DFT results

compound	symmetry	case	functional	remark	E$_{vac}$ − E$_{CBM}$ [eV]
La2ZrS5	Pnma	(100) surface, ending in ZrS over 2 S, from the bulk band edges	r2SCAN	-	4.12
(20$\bar{1}$)-oriented O$_{5}$SrTi$_{2}$ surface	No. 5	terminated by a half layer of Sr over O, from the bulk band edges	HSE06	-	2.28
(110)-oriented K$_{3}$NO$_{3}$ surface	No. 108	terminated by K over K$_{2}$O$_{2}$, from the bulk band edges	r2SCAN	-	2.04
AgVP2S6	P2/c	(010) surface, ending in Ag over 2 S, from the bulk band edges	r2SCAN+rVV10	-	5.25
(10$\bar{1}$0)-oriented Bi$_{2}$O$_{6}$Sr surface	No. 193	terminated by a half layer of SrO$_{2}$ over Bi, from the bulk band edges	HSE06	-	5.71
(110)-oriented La$_{2}$MgTe$_{4}$ surface	No. 122	terminated by a half layer of Mg over LaTe, from the bulk band edges	HSE06	-	3.20
(011)-oriented β-C$_{2}$O$_{4}$Zn surface	-	terminated by O over O and C, from the bulk band edges	r2SCAN	-	4.12
(010)-oriented AuK$_{3}$Sn$_{4}$ surface	No. 59	terminated by K over Sn, from the bulk band edges	HSE06	The ionisation energy lies outside the usual range, so it may be wrong	1.08
(10$\bar{1}$0)-oriented wurtzite BP surface	-	terminated by BP over BP, from the bulk band edges	HSE06	-	3.49
CaPdF4	I4/mcm	(001) surface, ending in half a plane of Pd over 2 F, from the bulk band edges	r2SCAN	-	5.47
La3Y13O24	C2	(21-1) surface, ending in 2 O over O, from the bulk band edges	r2SCAN	-	1.60
(110)-oriented Ca$_{2}$CuO$_{3}$ surface	No. 71	terminated by Ca$_{2}$CuO$_{2}$ over O, from the bulk band edges	r2SCAN	-	2.35
(010)-oriented AgCd$_{2}$GaS$_{4}$ surface	No. 31	terminated by Cd$_{2}$S$_{2}$ over GaS, from the bulk band edges	HSE06	-	4.42
rhombohedral Pr1 Te2 Tl1(10-14) surface	No. 166	outermost layer Te, subsurface TlPr, from the bulk band edges	r2SCAN+rVV10	4f levels left out	3.43
(100)-oriented Mg$_{6}$NiO$_{8}$ surface	No. 225	terminated by O over Mg$_{4}$O$_{2}$, from the bulk band edges	r2SCAN+U	-	3.85
(10$\bar{1}$0)-oriented BCl$_{12}$Sc$_{7}$ surface	No. 146	terminated by Cl over Cl, Cl, Sc (out of ScCl), Cl, Sc, Cl, ScCl and ScB, from the bulk band edges	r2SCAN	-	3.83
(102)-oriented BeCd$_{3}$S$_{4}$ surface	No. 121	terminated by S over Cd$_{3}$BeS$_{2}$, from the bulk band edges	r2SCAN	-	4.22
(011)-oriented FFeO$_{3}$Te surface	No. 14	terminated by F over F and TeO, from the bulk band edges	HSE06	-	5.14
(100)-oriented CsCoCl$_{3}$·2H$_{2}$O surface	No. 54	terminated by H over Cl, from the bulk band edges	HSE06	-	2.69
(0001)-oriented AlGa$_{3}$O$_{6}$ surface	No. 148	terminated by Ga over 3 O and Al, from the bulk band edges	r2SCAN	-	2.69
(011)-oriented As$_{14}$Ba$_{3}$ surface	No. 14	terminated by As over a half layer of As, Ba, As, As and 2 As, from the bulk band edges	HSE06	-	3.31
(101)-oriented CuInO$_{3}$SSr$_{2}$ surface	No. 129	terminated by O over In, from the bulk band edges	HSE06	-	2.10
(101)-oriented As$_{4}$BeSi$_{2}$Zn surface	No. 82	terminated by a half layer of As over Be, from the bulk band edges	HSE06	-	3.75
(110)-oriented BeTe$_{4}$Zn$_{3}$ surface	No. 215	terminated by ZnBeTe$_{2}$ over Te, from the bulk band edges	HSE06	-	2.91
(10$\bar{1}$)-oriented α-O$_{9}$P$_{2}$Zr$_{2}$ surface	-	terminated by ZrO$_{3}$ over O, from the bulk band edges	r2SCAN	-	2.50
(101)-oriented Al$_{2}$GeSe surface	No. 122	terminated by a half layer of Al over Ge, from the bulk band edges	HSE06	-	3.52
(0001)-oriented F$_{6}$GeMg surface	No. 148	terminated by a half layer of Mg over 3 F, from the bulk band edges	HSE06	-	4.10
rock-salt RbF	Fm-3m	(100) surface, ending in RbF over RbF, from the bulk band edges	HSE06	-	-0.44
(101)-oriented Al$_{2}$Ba$_{3}$P$_{4}$ surface	No. 62	terminated by 2 Ba over Ba, from the bulk band edges	HSE06	-	1.10
(112)-oriented BaTe$_{2}$ surface	No. 140	terminated by Te over Ba$_{2}$Te$_{2}$, from the bulk band edges	HSE06	-	3.03
(20$\bar{1}$)-oriented Ga$_{2}$H$_{12}$N$_{3}$O$_{12}$P$_{3}$ surface	No. 15	terminated by O over O, O and 3 H, from the bulk band edges	HSE06	-	2.33
(0001)-oriented As$_{2}$CaZn$_{2}$ surface	No. 164	terminated by Zn over As, from the bulk band edges	r2SCAN	-	3.62